Compound, Space group, Theory, Result
Pb2HgO2I2, C2/m, r²SCAN, electronic permittivity by r2SCAN 6.39
KLi5Se3, P3m1, r2SCAN+rVV10, "lowest optical vibration 61 cm⁻¹; highest vibration at Γ, with the longitudinal shift 448 cm⁻¹; total width of the hyperbolic ranges 216 cm⁻¹"